DFT results

| formula | case | method | remark | log10 of the site-normalized net reaction rate in s⁻¹ at 150 °C, with competing channels neglected | log10 of the site-normalized net reaction rate in s⁻¹ at 250 °C, with competing channels neglected | log10 of the site-normalized net reaction rate in s⁻¹ at 350 °C, with competing channels neglected | log10 of the site-normalized net reaction rate in s⁻¹ at 450 °C, with competing channels neglected |
|---|---|---|---|---|---|---|---|
| amorphous SiO2 with 4.1 OH per nm² | reaction C2H5O* + H* → EtOH at a full inhibitor layer of ethanol (bound by EtOH + OH* → C2H5O* + H2O; 3.4 per nm²), 1.45 nm² cell | transition-state theory on ωB97M-V//r2SCAN+rVV10 | r2SCAN+rVV10 missed its lab check on layers' densities and losses; a lower path may exist; one patch of a glass that a learned potential made; the adsorbed product is no minimum; the loss may only thin the layer; the products lie above the transition state; the slab has a lower form | -8.3 | -3.6 | -0.7 | 1.2 |